WMoN2 [P-6m2], on the lattice of TiMoN2
functional: r²SCAN
ρ(300 K): 27 uOhm cm